Computed values

Formula & Space group & System & Functional & Remark & Substitutional energy [eV] \\
\hline
AgCd$_2$TlS$_4$ & I$\bar{4}$2m & Te$_{S}$, sublattice concentration 1/16 & r2SCAN & - & 0.54 \\
HfNbZn$_2$ & P4/mmm & Ta$_{Hf}$, sublattice concentration 1/8 & r2SCAN+SOC & doubtful: it includes the strain energy of another functional's geometry & 0.37 \\
Ca$_2$IrRhGe$_4$ & Amm2 & Al$_{Ge}$ (next to 1 Ge, 2 Ir and 1 Rh), sublattice concentration 1/16 & SevenNet-l3i5 (machine-learned potential) & - & -0.34 \\
CaPd$_{12}$ & P6/mmm & Co$_{Pd}$ (10-fold site), sublattice concentration 1/36 & HSE06 & doubtful: it includes the strain energy of another functional's geometry & -1.71 \\
MnGa$_2$S$_4$ (manganese thiogallate) & I$\bar{4}$ & Pb$_{Ga}$ (site 1 of 2), sublattice concentration 1/10 & PBEsol & - & 1.70 \\
Ag7In & Fm-3m & Al substituting for In, 1 in 4 & r2SCAN+rVV10 & doubtful: it includes the strain energy of another functional's geometry & 0.09 \\
WSn$_3$S$_4$Se$_4$ & R3m & Cl$_{S}$ (next to 3 Sn), sublattice concentration 1/8 & HSE06 & - & -1.45 \\
CaCrNiAs2 & I-4m2 & Cu substituting for Cr, 1 in 5 & r2SCAN+rVV10 & doubtful: it includes the strain energy of another functional's geometry & 0.71 \\
HfTi$_2$GeO$_8$ & Pmm2 & F$_{O}$ (site 6 of 8), sublattice concentration 1/32 & HSE06 & doubtful: it includes the strain energy of another functional's geometry & -0.04 \\
Ru3AuAl4 & Pmmm & Pd substituting for Ru (14-fold site), 1 in 12 & PET-OMat-S (machine-learned potential) & - & -0.30 \\
ScRu$_2$Ga$_2$ & P4/mbm & Sn$_{Ga}$, sublattice concentration 1/12 & r2SCAN & - & 1.00 \\
ordered Mg$_{0.125}$Cd$_{0.875}$S$_{0.5}$Se$_{0.5}$ & P1 & In$_{Cd}$ (site 2 of 7), sublattice concentration 1/14 & r2SCAN+D4 & - & 1.04 \\
BiCo$_2$F$_9$ & P321 & O$_{F}$ (next to 1 Co), sublattice concentration 1/27 & r2SCAN & not the ground state; doubtful: the cells may differ in a second way, such as a distortion that only some of them made, so their differences needn't come from the stated change & 1.57 \\
delafossite silver aluminate & R$\bar{3}$m & As$_{O}$, sublattice concentration 1/14 & vdW-DF2 & doubtful: it includes the strain energy of another functional's geometry & 7.48 \\
B2 RuAl & Pm-3m & Bi substituting for Ru, 1 in 16 & r2SCAN & - & 2.67 \\
PbSn$_3$Se$_4$ & Cmmm & P$_{Se}$ (next to 1 Pb and 5 Sn), sublattice concentration 1/16 & LDA & doubtful: it includes the strain energy of another functional's geometry & 1.16 \\
Ti$_2$GaC MAX phase & P6$_3$/mmc & Hf$_{Ti}$, sublattice concentration 1/16 & PBEsol & - & 0.22 \\
Sc$_5$FeZn$_4$ & P4/mmm & Cd$_{Zn}$ (next to 8 Sc and 6 Zn), sublattice concentration 1/16 & MACE-MPA-0 (machine-learned potential) & - & 0.33 \\
CsAu$_3$S$_2$ & P$\bar{3}$m1 & P$_{S}$, sublattice concentration 1/12 & LDA & doubtful: it includes the strain energy of another functional's geometry & 2.11 \\
ScMnRh2 & P4/mmm & Zr substituting for Sc, 1 in 8 & MACE-MPA-0 (machine-learned potential) & - & 0.20 \\
Si$_2$CN$_4$ & Pc & Fe$_{Si}$, sublattice concentration 1/8 & SCAN & doubtful: it includes the strain energy of another functional's geometry & 4.98 \\
PdF$_4$ (palladium tetrafluoride) & I4$_1$md & Ir$_{Pd}$, sublattice concentration 1/8 & SOGGA & doubtful: it includes the strain energy of another functional's geometry & -0.83 \\
copper molybdate-III & - & Co$_{Mo}$, sublattice concentration 1/4 & r2SCAN+rVV10 & not the ground state; doubtful: it includes the strain energy of another functional's geometry & 6.69 \\
La$_2$IrGe$_3$ & P6/mmm & K$_{La}$ (next to 12 Ge), sublattice concentration 1/8 & PBEsol & - & 2.69 \\
VIr$_4$Ga$_3$ & C2/m & Cd$_{Ga}$ (next to 8 Ir and 4 V), sublattice concentration 1/12 & r2SCAN & - & 1.57 \\
MgY$_6$Ru$_5$ & C2/m & Ag$_{Ru}$ (site 3 of 3), sublattice concentration 1/10 & optPBE-vdW & doubtful: it includes the strain energy of another functional's geometry & -0.28 \\
CrPt$_6$Ga & P4/mmm & Cd$_{Ga}$, sublattice concentration 1/4 & PET-OMat-S (machine-learned potential) & - & 0.90 \\
Y$_6$UO$_{12}$ & R$\bar{3}$ & N$_{O}$ (4-fold site), sublattice concentration 1/24 & PBEsol & - & 5.70 \\
1T-tin diselenide & P$\bar{3}$m1 & W$_{Sn}$, sublattice concentration 1/9 & LDA & doubtful: it relaxed to a cell whose proportions differ from the given one's by over 8% & 0.56 \\
tetradymite-type Sb2SeTe2 & R-3m & Pb substituting for Sb, 1 in 14 & rVV10 & - & -0.16 \\
β-arsenic telluride & R$\bar{3}$m & Cd$_{As}$, sublattice concentration 1/14 & vdW-DF-cx & doubtful: it includes the strain energy of another functional's geometry & -0.24 \\
scheelite SrWO4 & I41/a & Te substituting for W, 1 in 10 & PBEsol & doubtful: two programs disagree under PBEsol & 5.48 \\